Calculated properties

Task: estimate the HSE06+D3(BJ) result for ordered ZrPtSe₃.₅Te₀.₅ (P3m1, No. 156).
Answer: E_form -0.99 eV per atom

Task: estimate the r2SCAN result for ordered Mg₀.₅Cd₀.₂₅Zn₀.₂₅O (P4̄m2, No. 115).
Answer: E_form -2.15 eV per atom